First-principles data

We ran ωB97M-V//r2SCAN+rVV10 on the etch reaction 1/2 La2O3(s) + 3 Hhfac(g) → La(hfac)3(g) + 1.5 H2O(g) of periodic bulk crystal of La2O3 [P-3m1] (remark: only r2SCAN+rVV10 has a lab check's verdict) and found that its overall reaction energy per atom removed is -0.93 eV.

We ran PBE0-D3(BJ) on gaseous [Mg(CF3)2]2 (remark: a species has a lower, rearranged form) and found that its dipole moment is 0.08 D, its HOMO energy is -8.08 eV, its calculated HOMO-LUMO gap is 6.55 eV, its zero-point energy is 136.7 kJ/mol, its standard entropy at 298 K is 638 J/(mol K) and its harmonic wavenumber of the strongest infrared band is 1020 cm-1.

When I loss from SiH3I* to give SiH3* and I* on Si-terminated C49-TiSi2(021) (a axis shortest, b axis longest) is calculated with RPBE//rev-vdW-DF2 (remark: it probably has a faster way to split; the saddle is mainly another motion than the bond's breaking; further bonds break past the saddle; the reactant is unbound in this method, so this means little), the activation barrier from the adsorbed reactant is 0.03 eV.

We ran PBE0-D3(BJ)//ωB97X-D3(BJ) on gaseous CH2C≡CH (name: propargyl radical) and found that its adiabatic ionization energy is 8.78 eV.

We ran r2SCAN meta-GGA on an O atom (bonded to 3 Ga at 1.87 to 1.97 Å) (the 3rd highest in coupling of 3 such) in Ga2O3 (amorphous) (pristine, quenched model 2) (remark: such values missed their lab check; a learned potential made the glass) and found that its quadrupole coupling C_Q of ¹⁷O is 3.31 MHz and its field-gradient asymmetry η is 0.85.

When the binding of CO3²⁻ to [Cu(H2O)4]⁺ in water to give [Cu(CO3)(H2O)2]⁻ and 2 H2O (ligand, in any protonation state: carbonate) is calculated with DLPNO-CCSD(T)/CBS//B3LYP-D4 plus ωB97M-V/SMD solvation with no outer waters (remark: the same calculation in ωB97M-V/SMD missed its lab check; the method's mean absolute error on like measurements is 9.5 log units), the log10 of the binding constant at 25 °C is 15.9.

When the Si–Si cleavage step in silicon wet etching by aqueous HF2⁻ with NH4⁺ (cluster model Si(OH)3-SiH3) (associative route in 1 M pre-associated etchant with 3 extra explicit solvent waters, an alternative to the lowest-lying route located) is calculated with PBE0-D3(BJ)/SMD//B3LYP-D4 (remark: this method missed its lab check), the Gibbs energy barrier at 25 °C (largest rise from the reactants or any minimum reached first) is 87.8 kJ/mol.

When a P atom (bonded to 3 Cl, and to Cu of the surface) of intact adsorbed PCl3 on bare (111)-oriented copper surface (surface concentration Γ = 1.14 nm⁻²) is calculated with r2SCAN+rVV10 (remark: at best metastable, as a reacted form is lower), the bond length P-Cl is 2.06 Å, the bond length P-Cu (to the surface) is 2.18 Å and the height above the adsorbate-free surface's top heavy atom is 2.2 Å.

When a Zn atom (bonded to 4 O; to 5 O without the defect; 3.09 Å from the defect) at interstitial H (charge +1; as a hydroxyl; nearest metals Zn at 2.4 Å, Zn at 2.4 Å, Zn at 2.6 Å, Zn at 2.8 Å and Zn at 2.8 Å) in amorphous Ga-Zn oxide (Ga:Zn = 1:5) is calculated with r2SCAN meta-GGA (remark: not checked against measurements; a learned potential made the glass; includes a lasting rearrangement of the glass; without the cell's charged background, about 0.2 eV higher per unit of positive charge; with the core hole its sign may differ), the initial-state Zn 1s binding-energy shift (relative to its element's mean in the defect-free film) is 0.54 eV and the initial-state Zn 1s binding-energy shift (relative to the same atom without the defect) is 0.15 eV.

We ran RPBE//rev-vdW-DF2 on the C2H5* + O* → CH3CH* + OH* step on the (211) surface of Rh and found that its activation barrier from the separately adsorbed reactants is 1.57 eV.

We ran r2SCAN-D4//ωB97X-D3(BJ) on the gas-phase dissociative ionization e⁻ + AuCl(N2) → Au(N2) + Cl⁺ + 2 e⁻ (remark: not checked against measurements; a ligand is only loosely held, with no true bond) and found that its thermochemical threshold energy at 0 K is 17.52 eV.

We ran ωB97M-V//ωB97X-D3(BJ) on the gas-phase dissociation c-C4H2F6 → C4HF6 (SMILES FC1(F)[CH]C(F)(F)C1(F)F) + H (parent molecule: 1,1,2,2,3,3-hexafluorocyclobutane) (remark: not checked against measurements) and found that its bond dissociation energy at 0 K is 4.43 eV.

We ran HSE06//r2SCAN+rVV10 on the reaction OH(surface) + HCl(g) → Cl(surface) + H2O(g) on hydroxylated monoclinic ZrO2(-111) surface bearing 4.5 bridging OH/nm², after 3.0 OH/nm² were substituted by Cl (A = 1.33 nm² per surface cell) (remark: not checked against measurements) and found that its mean reaction energy (from zero up to this coverage) is -0.49 eV and its mean reaction energy (from 1.5 per nm² up to this coverage) is -0.35 eV.

We ran rev-vdW-DF2 on Co5B16 [Pmma] (remark: not checked against measurements) and found that its harmonic enthalpy of formation at 298 K is -0.173 eV/atom.

When a free-standing 1.01 nm thick (0001) film of TaN [P-6m2] (7 atomic layers, both faces Ta-terminated, 300 K, current along [11-20]) is calculated with r2SCAN meta-GGA (remark: not checked against measurements; magnetic here, unlike the bulk, perhaps spuriously; functionals differ widely on its moments; another spin state competes), the ballistic conductance per width (Fermi level shifted by -0.2 eV) is 9.01 G₀/nm, the ballistic conductance per width (Fermi level shifted by -0.1 eV) is 7.59 G₀/nm, the ballistic conductance per width (Fermi level shifted by +0.1 eV) is 5.74 G₀/nm and the ballistic conductance per width (Fermi level shifted by +0.2 eV) is 5.06 G₀/nm.

We ran B2GP-PLYP-D3(BJ)//ωB97X-D3(BJ) on the gas-phase dissociative ionization e⁻ + tBuNHNH2 → CH3C(CH2)(CH3)NHNH2⁺ (rearranged) + H + 2 e⁻ (parent molecule: tert-butylhydrazine) (remark: this method's mean absolute error is over its lab check's limit) and found that its thermochemical threshold energy at 0 K is 8.89 eV.